{"compound": "GeCO₄", "space_group": "F4̄3m, #216", "method": "SevenNet-l3i5+D3(BJ) (machine-learned potential)", "lowest ω_opt(Γ) (< 0 if imaginary) [cm^-1]": -243.6}
{"compound": "PbGe₁₅ (lead germanide)", "space_group": "P3m1, #156", "method": "GFN1-xTB (tight binding)", "lowest ω_opt(Γ) (< 0 if imaginary) [cm^-1]": 21.42}
{"compound": "HgZnSe2", "space_group": "P3m1", "method": "SevenNet-l3i5 (machine-learned potential)", "lowest ω_opt(Γ) (< 0 if imaginary) [cm^-1]": 12.79}
{"compound": "In₂NP", "space_group": "Pmc2₁, #26", "method": "SevenNet-l3i5+D3(BJ) (machine-learned potential)", "lowest ω_opt(Γ) (< 0 if imaginary) [cm^-1]": 58.61}
{"compound": "C₃Si₇", "space_group": "Imm2, #44", "method": "GFN1-xTB (tight binding)", "remark": "doubtful: it relaxed to a cell whose proportions differ from the given one's by over 8%", "lowest ω_opt(Γ) (< 0 if imaginary) [cm^-1]": 126.5}
{"compound": "MgZn₃Sb₂S", "space_group": "P4/mmm, #123", "method": "DFT-PBE", "lowest ω_opt(Γ) (< 0 if imaginary) [cm^-1]": -139.3}
{"compound": "W₂TiVO₈ (tungsten titanium vanadium oxide)", "space_group": "Immm, #71", "method": "DFT-PBE", "remark": "not the ground state", "lowest ω_opt(Γ) (< 0 if imaginary) [cm^-1]": 134.1}
{"compound": "ordered InP₀.₅As₀.₅", "space_group": "P4̄m2, #115", "system": "-2% uniaxial strain along [001]", "method": "SevenNet-l3i5+D3(BJ) (machine-learned potential)", "lowest ω_opt(Γ) (< 0 if imaginary) [cm^-1]": 54.49}
{"compound": "Ca-In compound Ca₃In", "space_group": "Fm3̄m, #225", "system": "+0.75% biaxial strain in the (111) plane", "method": "DFT-PBEsol", "lowest ω_opt(Γ) (< 0 if imaginary) [cm^-1]": 80.49}
{"compound": "ordered Ge₀.₇₅Si₀.₂₅", "space_group": "P3m1, #156", "system": "+1.8% shear strain between [1-100] and [0001]", "method": "Tersoff (force field)", "lowest ω_opt(Γ) (< 0 if imaginary) [cm^-1]": 119.1}
{"compound": "ordered HgSe₀.₅Te₀.₅", "space_group": "P3m1, #156", "system": "on the lattice of Cd2SeTe", "method": "DFT-PBE", "lowest ω_opt(Γ) (< 0 if imaginary) [cm^-1]": 15.90}
{"compound": "ordered Sc₀.₂₅In₀.₇₅N", "space_group": "Pm3̄m, #221", "method": "MACE-MPA-0+D3(BJ) (machine-learned potential)", "lowest ω_opt(Γ) (< 0 if imaginary) [cm^-1]": 114.7}
{"compound": "GaAlP2", "space_group": "R3m", "system": "+3.6% shear strain between [0001] and [1-100]", "method": "PET-OMat-S (machine-learned potential)", "lowest ω_opt(Γ) (< 0 if imaginary) [cm^-1]": 72.99}
{"compound": "NbAs", "space_group": "P63/mmc", "method": "DFT-PBE", "lowest ω_opt(Γ) (< 0 if imaginary) [cm^-1]": 181.0}
{"compound": "AlB₂P₂Sb", "space_group": "P3m1, #156", "method": "MACE-MPA-0 (machine-learned potential)", "lowest ω_opt(Γ) (< 0 if imaginary) [cm^-1]": 88.81}
{"compound": "Li₆ZnCl₈ (lithium zinc chloride)", "space_group": "Fm3̄m, #225", "method": "MACE-MPA-0 (machine-learned potential)", "lowest ω_opt(Γ) (< 0 if imaginary) [cm^-1]": 91.35}
{"compound": "α-magnesium antimonide", "system": "+1% biaxial strain in the (11-20) plane, other dimensions held", "method": "PET-OMat-S (machine-learned potential)", "lowest ω_opt(Γ) (< 0 if imaginary) [cm^-1]": 68.97}
{"compound": "delta′-niobium nitride", "system": "-0.5% biaxial strain in the (0001) plane", "method": "DFT-PBEsol", "lowest ω_opt(Γ) (< 0 if imaginary) [cm^-1]": 180.8}
{"compound": "Mg₂CdZn₃O₆ (magnesium cadmium zinc oxide)", "space_group": "R3, #146", "system": "+2.4% uniaxial strain along [0001], other dimensions held", "method": "DFT-PBEsol", "lowest ω_opt(Γ) (< 0 if imaginary) [cm^-1]": 81.97}
{"compound": "Co₂TaO₄ (cobalt tantalum oxide)", "space_group": "Imma, #74", "method": "PET-OMat-S (machine-learned potential)", "lowest ω_opt(Γ) (< 0 if imaginary) [cm^-1]": -33.51}
{"compound": "GeSi5N8", "space_group": "Pm", "method": "PET-MAD-S 1.6 (machine-learned potential)", "lowest ω_opt(Γ) (< 0 if imaginary) [cm^-1]": 155.5}
{"compound": "LiPb₂C₄ (lithium lead carbide)", "space_group": "Amm2, #38", "method": "PET-OMAD-S (machine-learned potential)", "lowest ω_opt(Γ) (< 0 if imaginary) [cm^-1]": -79.32}
{"compound": "Ag₂I₃ (silver iodide)", "space_group": "R3̄c, #167", "method": "DFT-PBE", "lowest ω_opt(Γ) (< 0 if imaginary) [cm^-1]": 31.54}
{"compound": "LaAgO2", "space_group": "R-3m", "method": "DFT-PBEsol", "lowest ω_opt(Γ) (< 0 if imaginary) [cm^-1]": 86.81, "average electronic part of the relative permittivity": 4.923, "polarization-averaged long-wavelength refractive index": 2.219, "refractive index difference n_e − n_o": -0.078}